Relaxed structures from a DFT study of Nb on Si's site at the C core of the basal 90° Shockley partial in SiC (P63mc)

They can include metastable forms and reference structures, such as a clean host or a free molecule. Learned potentials proposed many of the starting structures, and made any amorphous part.

The defect in the dipole's cell (C448NbSi447, net moment 1 μB), relaxed in r2SCAN:
896
Lattice="19.5527 -20.1928 -1.5565 17.7566 20.1928 1.5522 0 0 12.3107" pbc="T T T"
Si 8.956 -2.378 -0.165
C 8.888 -5.503 -0.067
C 17.578 -17.965 -0.014
Si 19.369 -17.342 -0.01
C 19.455 -15.449 -0.011
Si 15.939 -14.795 -0.011
Si 21.243 -14.824 -0.011
C 15.97 -12.905 -0.011
C 21.284 -12.921 -0.013
Si 14.206 -12.275 -0.012
Si 19.513 -12.289 -0.012
Si 24.853 -12.309 -0.019
C 14.205 -10.401 -0.012
C 19.523 -10.397 -0.011
C 24.866 -10.398 -0.013
Si 12.429 -9.787 -0.017
Si 17.745 -9.767 -0.01
Si 23.085 -9.756 -0.011
Si 28.433 -9.759 -0.015
C 12.413 -7.91 -0.024
C 17.724 -7.875 -0.009
C 23.078 -7.845 -0.009
C 28.443 -7.83 -0.008
Si 8.883 -7.352 -0.037
Si 14.18 -7.294 -0.005
Si 19.493 -7.242 -0.008
Si 24.86 -7.198 -0.008
Si 30.235 -7.205 -0.016
C 14.147 -5.427 0.007
C 19.441 -5.352 -0.006
C 24.831 -5.286 -0.002
C 30.26 -5.288 -0.02
Si 10.639 -4.887 0.006
Si 5.407 -4.812 -0.025
Si 15.887 -4.752 0.002
Si 21.206 -4.707 -0.007
Si 32.08 -4.689 -0.012
Si 26.62 -4.618 0.032
C 5.487 -2.926 -0.024
C 15.809 -2.859 0.023
C 21.092 -2.811 -0.009
C 32.162 -2.783 -0.017
Si 14.028 -2.256 0.025
Si 3.785 -2.238 0.007
Si 19.273 -2.199 -0.002
Si 24.644 -2.115 0.013
Si 30.374 -2.107 -0.029
C 13.775 -0.368 0.028
C 19.057 -0.314 -0.001
C 36.008 -0.304 -0.006
C 10.613 -3.073 0.147
C 26.565 -2.683 0.092
C 4.048 -0.346 0.07
Si 5.925 0.243 0.12
Si 11.981 0.253 0.082
Si 27.17 0.538 0.371
Si 9.388 0.217 1.219
C 8.052 -3.028 1.37
Si 25.079 0.535 1.405
C 8.967 2.106 1.42
C 20.23 -17.98 1.532
Si 22.038 -17.362 1.535
C 22.119 -15.465 1.529
C 16.806 -15.433 1.527
Si 23.919 -14.85 1.522
Si 18.585 -14.809 1.527
C 13.326 -12.883 1.528
C 18.625 -12.913 1.527
C 23.954 -12.938 1.522
Si 16.858 -12.283 1.527
Si 22.179 -12.295 1.526
C 11.55 -10.409 1.524
C 16.863 -10.401 1.527
C 22.193 -10.395 1.527
C 27.54 -10.407 1.523
Si 9.773 -9.807 1.522
Si 15.088 -9.782 1.529
Si 20.411 -9.763 1.529
Si 25.761 -9.753 1.526
C 9.767 -7.942 1.509
C 15.07 -7.902 1.53
C 20.394 -7.863 1.53
C 25.763 -7.831 1.53
Si 11.534 -7.329 1.528
Si 16.83 -7.26 1.532
Si 22.17 -7.226 1.531
Si 27.55 -7.187 1.535
C 6.254 -5.457 1.513
C 11.518 -5.471 1.536
C 16.783 -5.375 1.538
C 22.123 -5.331 1.533
C 27.558 -5.267 1.547
Si 8.025 -4.877 1.456
Si 13.249 -4.79 1.534
Si 18.535 -4.727 1.536
Si 23.895 -4.676 1.535
Si 29.385 -4.655 1.533
C 2.883 -2.871 1.537
C 18.429 -2.834 1.542
C 23.779 -2.781 1.537
C 29.455 -2.758 1.533
Si 6.357 -2.356 1.528
Si 21.943 -2.175 1.535
Si 33.115 -2.173 1.526
C 21.694 -0.293 1.532
C 33.358 -0.28 1.5
Si 19.895 0.328 1.542
Si 35.159 0.336 1.523
Si 29.925 0.395 1.524
C 19.725 2.221 1.543
Si 5.18 2.797 1.544
Si 10.754 2.77 1.524
Si 16.156 2.822 1.548
Si 21.469 2.865 1.541
Si 31.857 2.894 1.544
C 5.248 4.698 1.536
C 10.687 4.669 1.536
C 16.069 4.714 1.544
C 21.396 4.75 1.545
C 31.921 4.78 1.543
Si 7.056 5.31 1.51
Si 12.47 5.32 1.541
Si 17.839 5.356 1.543
Si 28.426 5.458 1.548
C 7.078 7.232 1.528
C 12.444 7.23 1.542
C 17.798 7.251 1.543
C 23.118 7.283 1.547
C 28.426 7.323 1.542
Si 10.655 7.856 1.539
Si 16.014 7.871 1.543
Si 21.341 7.887 1.544
Si 26.651 7.917 1.547
C 10.658 9.774 1.542
C 16.007 9.766 1.544
C 21.328 9.765 1.541
C 26.645 9.779 1.536
Si 14.229 10.403 1.544
Si 19.557 10.396 1.543
Si 24.867 10.384 1.538
C 14.251 12.309 1.547
C 19.571 12.287 1.543
C 24.866 12.251 1.532
Si 16.039 12.93 1.546
Si 21.346 12.899 1.54
C 16.094 14.824 1.548
C 21.387 14.781 1.54
Si 17.889 15.45 1.548
C 13.181 -2.895 1.555
Si 11.408 -2.289 1.581
Si 16.631 -2.216 1.555
Si 27.662 -2.092 1.608
C 11.148 -0.402 1.603
C 1.34 -0.317 1.55
C 16.394 -0.331 1.562
Si 3.147 0.303 1.567
Si 14.569 0.286 1.586
C 3.351 2.195 1.55
C 14.384 2.18 1.554
C 30.083 2.289 1.558
C 24.911 2.387 1.552
Si 26.662 2.992 1.602
C 26.665 4.847 1.573
Si 23.147 5.404 1.551
C 18.001 17.346 1.553
Si 16.253 17.994 1.551
C 28.155 -0.239 1.738
C 6.737 -0.522 1.758
C 8.267 -0.527 2.478
Si 8.803 -2.356 2.907
Si 8.884 -7.339 3.043
C 8.88 -5.477 3.016
Si 24.686 -2.119 3.045
C 24.411 -0.237 3.002
C 30.819 -0.249 3.015
Si 7.94 2.725 2.975
C 7.953 4.646 3.029
C 17.573 -17.964 3.065
Si 19.365 -17.341 3.069
C 19.452 -15.448 3.067
Si 15.95 -14.783 3.067
Si 21.241 -14.822 3.066
C 15.978 -12.899 3.067
C 21.283 -12.921 3.065
Si 14.209 -12.28 3.068
Si 19.512 -12.289 3.066
Si 24.855 -12.311 3.059
C 14.209 -10.408 3.067
C 19.523 -10.397 3.067
C 24.868 -10.399 3.064
Si 12.435 -9.798 3.063
Si 17.745 -9.769 3.068
Si 23.086 -9.756 3.066
Si 28.433 -9.759 3.065
C 12.424 -7.932 3.058
C 17.725 -7.877 3.069
C 23.079 -7.845 3.069
C 28.442 -7.83 3.075
Si 14.179 -7.287 3.064
Si 19.493 -7.243 3.07
Si 24.861 -7.199 3.069
Si 30.235 -7.205 3.076
C 14.141 -5.409 3.067
C 19.442 -5.354 3.074
C 24.834 -5.289 3.07
C 30.262 -5.288 3.084
Si 5.404 -4.818 3.062
Si 10.622 -4.827 3.051
Si 15.882 -4.748 3.074
Si 21.205 -4.709 3.072
Si 32.087 -4.697 3.074
Si 26.623 -4.62 3.076
C 5.482 -2.941 3.07
C 10.573 -2.931 3.081
C 15.783 -2.854 3.085
C 21.088 -2.816 3.074
C 32.181 -2.802 3.078
C 26.574 -2.688 3.079
Si 3.774 -2.247 3.078
Si 13.993 -2.247 3.095
Si 19.274 -2.199 3.079
Si 30.412 -2.111 3.07
C 13.701 -0.363 3.144
C 3.966 -0.349 3.109
C 19.049 -0.315 3.075
C 35.997 -0.302 3.074
Si 5.76 0.243 3.146
Si 0.499 0.322 3.092
Si 17.249 0.313 3.089
Si 22.555 0.36 3.05
Si 32.562 0.361 3.052
C 6.066 2.133 3.068
C 11.664 2.131 3.094
C 17.072 2.206 3.085
C 22.355 2.247 3.082
C 32.71 2.255 3.076
C 27.526 2.377 3.149
Si 13.455 2.787 3.094
Si 18.826 2.844 3.08
Si 24.071 2.93 3.102
Si 34.484 2.87 3.076
Si 29.276 2.999 3.093
C 13.378 4.685 3.083
C 18.742 4.731 3.082
C 24.031 4.801 3.101
C 29.3 4.851 3.082
Si 9.758 5.285 3.068
Si 15.158 5.337 3.084
Si 20.501 5.374 3.083
Si 25.783 5.445 3.107
Si 31.07 5.436 3.081
C 9.758 7.212 3.077
C 15.123 7.241 3.082
C 20.463 7.263 3.082
C 25.77 7.312 3.089
Si 7.978 7.865 3.071
Si 13.334 7.863 3.083
Si 18.683 7.878 3.082
Si 23.994 7.904 3.085
Si 29.311 7.919 3.081
C 13.332 9.769 3.084
C 18.672 9.765 3.081
C 23.983 9.771 3.078
Si 11.553 10.42 3.082
Si 16.898 10.4 3.083
Si 22.211 10.39 3.08
C 11.568 12.344 3.085
C 16.918 12.298 3.084
C 22.216 12.27 3.078
Si 18.698 12.918 3.083
Si 23.989 12.868 3.071
Si 13.366 12.952 3.084
C 18.751 14.808 3.085
C 13.41 14.852 3.085
Si 20.536 15.427 3.082
Si 15.22 15.467 3.086
C 15.325 17.366 3.087
Si 18.906 17.979 3.092
Si 11.821 0.234 3.194
Si 27.875 0.565 3.443
Si 8.332 0.215 4.296
C 8.044 -3.007 4.486
Si 29.969 0.54 4.473
C 8.793 2.084 4.505
C 20.228 -17.978 4.606
Si 22.035 -17.358 4.61
C 22.118 -15.464 4.603
C 16.804 -15.435 4.606
Si 18.584 -14.81 4.607
Si 23.918 -14.848 4.597
C 13.323 -12.892 4.606
C 18.624 -12.914 4.606
C 23.954 -12.938 4.598
Si 16.858 -12.283 4.607
Si 22.179 -12.295 4.603
C 11.551 -10.413 4.602
C 16.862 -10.4 4.607
C 22.193 -10.395 4.605
C 27.539 -10.408 4.601
Si 9.774 -9.809 4.596
Si 15.087 -9.778 4.605
Si 20.412 -9.762 4.606
Si 25.761 -9.753 4.604
C 9.768 -7.946 4.581
C 15.067 -7.894 4.604
C 20.397 -7.862 4.608
C 25.762 -7.829 4.609
Si 11.532 -7.326 4.586
Si 16.829 -7.259 4.607
Si 22.173 -7.223 4.608
Si 27.545 -7.178 4.614
C 6.253 -5.463 4.593
C 11.513 -5.463 4.577
C 16.779 -5.374 4.611
C 22.13 -5.326 4.61
C 27.536 -5.243 4.626
Si 8.017 -4.867 4.55
Si 13.253 -4.799 4.604
Si 18.533 -4.727 4.612
Si 23.907 -4.669 4.608
Si 29.339 -4.604 4.61
C 2.877 -2.866 4.615
C 13.187 -2.917 4.617
C 18.42 -2.834 4.616
C 23.815 -2.766 4.6
C 29.337 -2.63 4.606
Si 11.419 -2.356 4.619
Si 6.364 -2.299 4.604
Si 16.621 -2.217 4.621
Si 21.957 -2.172 4.605
Si 33.126 -2.174 4.608
C 1.353 -0.317 4.639
C 16.408 -0.331 4.627
C 21.696 -0.293 4.581
C 33.359 -0.282 4.606
Si 14.598 0.289 4.644
Si 19.894 0.329 4.603
Si 35.156 0.337 4.616
Si 25.119 0.387 4.601
C 3.365 2.19 4.633
C 14.4 2.183 4.627
C 19.721 2.221 4.618
C 24.958 2.285 4.633
C 30.14 2.391 4.621
Si 10.682 2.691 4.603
Si 5.199 2.784 4.627
Si 16.163 2.826 4.623
Si 21.463 2.865 4.618
Si 31.891 2.936 4.617
C 10.653 4.625 4.613
C 5.255 4.689 4.616
C 16.073 4.716 4.621
C 21.394 4.751 4.621
C 26.662 4.834 4.649
C 31.941 4.808 4.618
Si 7.062 5.297 4.59
Si 12.452 5.298 4.618
Si 17.841 5.357 4.621
Si 23.141 5.417 4.627
Si 28.426 5.447 4.631
C 7.08 7.224 4.606
C 12.436 7.218 4.619
C 17.8 7.252 4.621
C 23.115 7.291 4.623
C 28.426 7.316 4.622
Si 10.652 7.857 4.616
Si 16.014 7.871 4.621
Si 21.339 7.89 4.621
Si 26.652 7.914 4.625
C 10.658 9.775 4.62
C 16.007 9.766 4.621
C 21.327 9.767 4.619
C 26.644 9.775 4.614
Si 14.23 10.405 4.621
Si 19.556 10.396 4.62
Si 24.869 10.385 4.616
C 14.25 12.312 4.623
C 19.569 12.286 4.621
C 24.868 12.256 4.609
Si 16.039 12.931 4.623
Si 21.344 12.897 4.618
C 16.093 14.825 4.624
C 21.384 14.778 4.619
Si 17.888 15.451 4.624
C 17.998 17.349 4.629
Si 16.249 17.995 4.628
Si 27.381 -2.064 4.674
C 6.585 -0.402 4.688
Si 3.172 0.299 4.665
Si 26.668 2.973 4.676
C 11.025 -0.526 4.838
C 26.894 -0.232 4.8
C 9.48 -0.554 5.509
Si 8.965 -2.388 5.954
C 17.578 -17.965 6.141
Si 19.369 -17.342 6.146
C 19.455 -15.45 6.145
Si 15.939 -14.796 6.144
Si 21.243 -14.824 6.144
C 15.971 -12.907 6.144
C 21.285 -12.921 6.143
Si 14.207 -12.278 6.143
Si 19.513 -12.289 6.144
Si 24.853 -12.309 6.137
C 14.207 -10.406 6.142
C 19.523 -10.397 6.144
C 24.867 -10.398 6.142
Si 12.432 -9.795 6.139
Si 17.746 -9.768 6.144
Si 23.086 -9.756 6.144
Si 28.433 -9.76 6.141
C 12.417 -7.923 6.132
C 17.726 -7.876 6.145
C 23.078 -7.845 6.147
C 28.443 -7.831 6.147
Si 8.883 -7.354 6.116
Si 14.176 -7.286 6.141
Si 19.494 -7.243 6.147
Si 24.86 -7.198 6.148
Si 30.235 -7.205 6.139
C 8.888 -5.505 6.085
C 14.136 -5.409 6.146
C 19.443 -5.353 6.148
C 30.26 -5.288 6.135
Si 10.645 -4.89 6.123
Si 5.399 -4.813 6.128
Si 15.881 -4.751 6.15
Si 21.207 -4.707 6.147
Si 32.081 -4.689 6.144
C 10.646 -3.06 6.103
C 5.465 -2.927 6.122
C 21.094 -2.811 6.145
C 32.162 -2.783 6.139
Si 30.374 -2.107 6.127
C 24.234 -0.261 6.105
C 36.007 -0.304 6.149
C 30.641 -0.216 6.079
Si 22.491 0.351 6.131
Si 32.495 0.371 6.124
C 11.69 2.129 6.144
Si 7.95 2.725 6.092
C 7.957 4.647 6.127
Si 9.758 5.286 6.147
Si 7.978 7.865 6.148
Si 23.99 12.865 6.15
C 24.832 -5.286 6.153
Si 26.62 -4.618 6.187
C 15.782 -2.858 6.157
C 26.566 -2.683 6.248
Si 13.997 -2.255 6.16
Si 3.772 -2.237 6.158
Si 19.276 -2.198 6.15
Si 24.645 -2.115 6.169
C 13.786 -0.365 6.186
C 4.044 -0.345 6.223
C 19.059 -0.312 6.154
Si 11.992 0.239 6.226
Si 0.494 0.323 6.166
Si 17.244 0.312 6.168
C 6.095 2.142 6.183
C 17.07 2.205 6.165
C 22.346 2.246 6.153
C 32.698 2.256 6.155
C 27.514 2.354 6.227
Si 13.467 2.798 6.156
Si 18.826 2.841 6.161
Si 24.065 2.934 6.155
Si 29.268 2.947 6.176
Si 34.48 2.867 6.158
C 13.383 4.691 6.158
C 18.741 4.729 6.16
C 24.028 4.803 6.159
C 29.293 4.82 6.168
Si 15.161 5.34 6.158
Si 20.501 5.373 6.161
Si 25.782 5.443 6.18
Si 31.063 5.424 6.159
C 9.759 7.213 6.154
C 15.124 7.241 6.159
C 20.463 7.262 6.16
C 25.769 7.31 6.166
Si 13.334 7.861 6.157
Si 18.683 7.878 6.16
Si 23.994 7.903 6.162
Si 29.311 7.918 6.159
C 13.334 9.766 6.159
C 18.671 9.765 6.159
C 23.983 9.77 6.155
Si 11.555 10.416 6.16
Si 16.898 10.399 6.16
Si 22.21 10.39 6.157
C 11.574 12.333 6.163
C 16.917 12.298 6.161
C 22.216 12.269 6.156
Si 13.368 12.949 6.164
Si 18.697 12.918 6.16
C 13.416 14.848 6.167
C 18.749 14.808 6.162
Si 20.533 15.43 6.16
Si 15.223 15.466 6.165
C 15.332 17.364 6.168
Si 18.903 17.98 6.171
Si 5.921 0.246 6.275
Si 27.17 0.538 6.527
Si 9.399 0.205 7.354
C 8.021 -3.031 7.477
Si 8.016 -4.878 7.599
Si 11.393 -2.305 7.609
Si 25.079 0.535 7.56
C 8.967 2.097 7.569
C 20.23 -17.98 7.688
C 22.119 -15.466 7.685
C 16.806 -15.433 7.682
Si 23.919 -14.851 7.678
Si 18.585 -14.809 7.682
C 13.326 -12.883 7.683
C 18.624 -12.914 7.682
C 23.954 -12.939 7.677
Si 16.858 -12.283 7.682
Si 22.179 -12.296 7.681
C 11.55 -10.41 7.681
C 16.863 -10.401 7.682
C 22.193 -10.395 7.683
C 27.54 -10.408 7.679
Si 9.773 -9.809 7.676
Si 15.088 -9.782 7.68
Si 20.411 -9.763 7.684
Si 25.761 -9.754 7.681
C 9.765 -7.945 7.662
C 15.069 -7.901 7.676
C 20.395 -7.863 7.686
C 25.763 -7.832 7.686
Si 11.532 -7.333 7.672
Si 16.83 -7.26 7.683
Si 22.17 -7.226 7.686
Si 27.55 -7.187 7.691
C 6.247 -5.46 7.664
C 11.514 -5.477 7.667
C 16.782 -5.375 7.685
C 22.123 -5.331 7.688
C 27.558 -5.267 7.703
Si 13.245 -4.794 7.683
Si 18.535 -4.728 7.686
Si 23.895 -4.676 7.69
Si 29.385 -4.655 7.688
C 2.881 -2.871 7.694
C 13.169 -2.899 7.698
C 18.426 -2.834 7.687
C 23.779 -2.781 7.692
C 29.455 -2.758 7.689
Si 6.34 -2.354 7.661
Si 16.628 -2.217 7.691
Si 21.943 -2.175 7.69
Si 33.115 -2.173 7.682
C 11.153 -0.416 7.742
C 1.338 -0.317 7.704
C 16.395 -0.332 7.714
C 21.694 -0.293 7.687
C 33.358 -0.281 7.656
Si 3.143 0.303 7.72
Si 14.572 0.284 7.741
Si 19.895 0.328 7.698
Si 35.159 0.336 7.679
Si 29.925 0.395 7.68
C 3.35 2.195 7.705
C 14.383 2.178 7.708
C 19.725 2.22 7.699
C 30.082 2.288 7.714
C 24.911 2.387 7.707
Si 5.179 2.798 7.699
Si 10.753 2.761 7.673
Si 16.155 2.821 7.703
Si 21.469 2.865 7.696
Si 31.857 2.894 7.699
C 5.248 4.699 7.691
C 10.687 4.663 7.688
C 16.068 4.712 7.699
C 21.396 4.75 7.701
C 26.665 4.847 7.729
C 31.921 4.779 7.698
Si 7.056 5.309 7.665
Si 12.469 5.317 7.697
Si 17.838 5.355 7.699
Si 23.147 5.404 7.706
Si 28.426 5.458 7.703
C 7.078 7.231 7.683
C 12.444 7.228 7.697
C 17.798 7.251 7.699
C 23.118 7.283 7.701
C 28.426 7.322 7.698
Si 10.655 7.855 7.695
Si 16.013 7.87 7.699
Si 21.341 7.887 7.699
Si 26.651 7.915 7.702
C 10.658 9.774 7.698
C 16.007 9.765 7.699
C 21.328 9.765 7.696
C 26.644 9.776 7.691
Si 14.229 10.403 7.699
Si 19.557 10.395 7.698
Si 24.867 10.383 7.693
C 14.251 12.309 7.702
C 19.569 12.286 7.698
C 24.865 12.25 7.687
Si 16.039 12.93 7.701
Si 21.344 12.897 7.695
C 16.093 14.824 7.703
C 21.382 14.779 7.694
Si 17.888 15.449 7.703
C 17.999 17.346 7.709
Si 16.252 17.994 7.707
Si 27.662 -2.092 7.763
Si 26.662 2.992 7.758
C 6.726 -0.52 7.905
C 28.156 -0.239 7.893
C 8.259 -0.529 8.616
C 10.472 -2.997 8.999
Si 8.758 -2.364 9.008
Si 7.941 2.721 9.128
C 17.574 -17.964 9.221
Si 19.365 -17.341 9.224
C 19.452 -15.448 9.222
Si 15.949 -14.782 9.222
Si 21.241 -14.823 9.222
C 15.977 -12.898 9.222
C 21.283 -12.921 9.22
Si 14.209 -12.277 9.223
Si 19.512 -12.289 9.222
Si 24.856 -12.311 9.214
C 14.207 -10.404 9.221
C 19.522 -10.397 9.223
C 24.868 -10.399 9.22
Si 12.432 -9.793 9.22
Si 17.744 -9.769 9.222
Si 23.086 -9.756 9.222
Si 28.433 -9.759 9.221
C 12.419 -7.921 9.214
C 17.723 -7.876 9.223
C 23.079 -7.846 9.224
C 28.442 -7.83 9.23
Si 8.877 -7.346 9.194
Si 14.182 -7.295 9.212
Si 19.492 -7.243 9.225
Si 24.86 -7.199 9.225
Si 30.235 -7.205 9.231
C 8.864 -5.49 9.164
C 14.148 -5.427 9.207
C 19.439 -5.354 9.227
C 24.834 -5.289 9.226
C 30.262 -5.288 9.24
Si 5.405 -4.819 9.215
Si 10.597 -4.846 9.16
Si 15.886 -4.752 9.222
Si 21.204 -4.709 9.227
Si 32.087 -4.696 9.23
Si 26.623 -4.62 9.232
C 5.49 -2.941 9.222
C 15.8 -2.857 9.221
C 21.085 -2.816 9.227
C 32.181 -2.802 9.234
C 26.573 -2.688 9.235
Si 14.013 -2.253 9.238
Si 3.778 -2.248 9.233
Si 19.27 -2.2 9.231
Si 24.685 -2.119 9.201
Si 30.412 -2.111 9.225
C 19.047 -0.316 9.23
C 35.998 -0.302 9.23
C 24.411 -0.237 9.157
C 30.819 -0.249 9.17
Si 0.5 0.321 9.248
Si 17.247 0.309 9.244
Si 22.555 0.36 9.206
Si 32.562 0.361 9.207
C 6.065 2.132 9.222
C 11.664 2.125 9.24
C 17.07 2.203 9.24
C 22.355 2.247 9.238
C 32.71 2.255 9.232
Si 2.486 2.831 9.248
Si 13.454 2.784 9.247
Si 18.825 2.843 9.236
Si 34.484 2.87 9.232
Si 29.276 2.999 9.248
C 7.954 4.643 9.183
C 13.378 4.683 9.238
C 18.741 4.73 9.237
C 29.3 4.851 9.238
Si 9.759 5.28 9.223
Si 15.157 5.336 9.239
Si 20.5 5.373 9.238
Si 31.07 5.436 9.237
C 9.758 7.21 9.232
C 15.122 7.24 9.238
C 20.463 7.262 9.238
C 25.77 7.312 9.246
Si 7.978 7.864 9.226
Si 13.333 7.861 9.238
Si 18.683 7.878 9.237
Si 23.993 7.903 9.24
Si 29.311 7.919 9.237
C 13.332 9.768 9.239
C 18.672 9.765 9.237
C 23.982 9.769 9.233
Si 11.553 10.42 9.237
Si 16.898 10.399 9.238
Si 22.21 10.389 9.235
C 11.568 12.344 9.241
C 16.917 12.297 9.239
C 22.214 12.269 9.233
Si 18.698 12.918 9.238
Si 23.986 12.866 9.225
Si 13.366 12.952 9.24
C 18.75 14.807 9.24
C 13.411 14.852 9.24
Si 20.534 15.427 9.237
Si 15.22 15.467 9.242
C 15.326 17.366 9.243
Si 18.905 17.979 9.249
C 13.698 -0.371 9.302
C 3.961 -0.35 9.262
Si 5.751 0.241 9.295
Si 11.812 0.22 9.349
C 27.526 2.377 9.304
Si 24.071 2.93 9.257
C 24.031 4.801 9.256
Si 25.783 5.445 9.262
Si 27.875 0.565 9.599
Si 8.312 0.218 10.451
C 8.067 -3.002 10.643
Si 29.969 0.54 10.628
C 9.769 -7.937 10.735
Si 11.529 -7.303 10.741
C 6.257 -5.46 10.748
C 11.511 -5.408 10.73
Si 8.023 -4.867 10.705
Nb 11.404 -2.402 10.707
C 21.694 -0.293 10.736
C 8.793 2.082 10.66
Si 7.063 5.295 10.745
C 20.229 -17.978 10.762
Si 22.036 -17.359 10.765
C 22.119 -15.464 10.759
C 16.804 -15.435 10.761
Si 18.584 -14.81 10.762
Si 23.919 -14.849 10.752
C 13.323 -12.889 10.762
C 18.624 -12.914 10.761
C 23.954 -12.938 10.753
Si 16.858 -12.282 10.762
Si 22.179 -12.295 10.758
C 11.55 -10.409 10.757
C 16.862 -10.4 10.762
C 22.192 -10.395 10.76
C 27.539 -10.409 10.756
Si 9.776 -9.804 10.752
Si 15.087 -9.777 10.76
Si 20.411 -9.762 10.761
Si 25.761 -9.753 10.759
C 15.066 -7.895 10.759
C 20.396 -7.861 10.763
C 25.762 -7.83 10.764
Si 16.828 -7.258 10.763
Si 22.172 -7.223 10.763
Si 27.545 -7.178 10.769
C 16.777 -5.373 10.766
C 22.129 -5.326 10.765
C 27.535 -5.243 10.781
Si 13.302 -4.832 10.761
Si 18.532 -4.728 10.767
Si 23.906 -4.669 10.763
Si 29.339 -4.604 10.765
C 13.362 -2.998 10.788
C 2.886 -2.866 10.774
C 18.42 -2.835 10.771
C 23.813 -2.766 10.755
C 29.337 -2.63 10.761
Si 6.373 -2.299 10.758
Si 16.621 -2.222 10.777
Si 21.954 -2.173 10.76
Si 33.126 -2.174 10.764
Si 27.381 -2.064 10.83
C 6.572 -0.404 10.835
C 1.355 -0.317 10.795
C 16.405 -0.335 10.783
C 33.359 -0.282 10.762
Si 3.174 0.298 10.821
Si 14.594 0.285 10.8
Si 19.893 0.327 10.759
Si 35.157 0.337 10.772
Si 25.119 0.387 10.756
C 3.366 2.188 10.789
C 14.396 2.18 10.783
C 19.72 2.22 10.773
C 24.958 2.285 10.789
C 30.14 2.391 10.777
Si 10.685 2.68 10.759
Si 5.2 2.782 10.783
Si 16.161 2.824 10.779
Si 21.462 2.865 10.774
Si 31.891 2.937 10.773
Si 26.668 2.973 10.831
C 10.655 4.62 10.768
C 5.255 4.688 10.771
C 16.073 4.714 10.777
C 21.393 4.751 10.777
C 26.663 4.834 10.804
C 31.94 4.809 10.774
Si 12.452 5.297 10.774
Si 17.841 5.356 10.776
Si 23.14 5.416 10.782
Si 28.426 5.448 10.786
C 7.081 7.223 10.761
C 12.436 7.217 10.774
C 17.8 7.252 10.776
C 23.114 7.291 10.779
C 28.426 7.316 10.778
Si 10.653 7.856 10.771
Si 16.015 7.872 10.776
Si 21.339 7.89 10.777
Si 26.652 7.915 10.781
C 10.658 9.774 10.775
C 16.007 9.766 10.776
C 21.327 9.767 10.775
C 26.644 9.776 10.77
Si 14.23 10.405 10.776
Si 19.556 10.396 10.776
Si 24.867 10.383 10.771
C 14.25 12.312 10.778
C 19.569 12.286 10.776
C 24.863 12.251 10.764
Si 16.039 12.931 10.778
Si 21.344 12.897 10.773
C 16.093 14.825 10.78
C 21.385 14.778 10.774
Si 17.889 15.451 10.78
C 17.999 17.349 10.786
Si 16.25 17.995 10.784
C 10.941 -0.413 11.016
C 26.894 -0.232 10.955
C 9.427 -0.532 11.701
C 30.641 -0.216 12.235
Si 7.952 2.725 12.249
C 24.234 -0.261 12.26
Si 0.496 0.323 12.322
Si 17.242 0.309 12.324
Si 22.49 0.351 12.286
Si 32.495 0.371 12.28
C 6.097 2.14 12.339
C 11.696 2.146 12.314
C 17.068 2.203 12.32
C 22.346 2.246 12.308
C 32.698 2.257 12.31
Si 13.469 2.804 12.315
Si 18.825 2.84 12.316
Si 24.065 2.934 12.311
Si 29.268 2.947 12.331
Si 34.48 2.868 12.313
C 7.957 4.647 12.283
C 13.385 4.695 12.313
C 18.741 4.729 12.316
C 24.028 4.803 12.314
C 29.293 4.82 12.324
Si 9.759 5.285 12.301
Si 15.162 5.342 12.313
Si 20.501 5.372 12.316
Si 25.782 5.443 12.336
Si 31.063 5.425 12.315
C 9.759 7.213 12.309
C 15.125 7.243 12.314
C 20.463 7.262 12.316
C 25.769 7.311 12.322
Si 7.978 7.864 12.303
Si 13.335 7.861 12.312
Si 18.683 7.878 12.315
Si 23.993 7.903 12.318
Si 29.311 7.921 12.314
C 13.334 9.766 12.314
C 18.672 9.765 12.315
C 23.983 9.769 12.312
Si 11.556 10.416 12.315
Si 16.898 10.4 12.316
Si 22.211 10.39 12.313
C 11.574 12.333 12.319
C 16.917 12.298 12.317
C 22.216 12.27 12.311
Si 13.369 12.949 12.319
Si 18.698 12.918 12.316
Si 23.99 12.866 12.305
C 13.416 14.848 12.322
C 18.751 14.809 12.318
Si 20.536 15.43 12.316
Si 15.223 15.466 12.321
C 15.332 17.364 12.324
Si 18.908 17.98 12.328
C 27.514 2.354 12.383
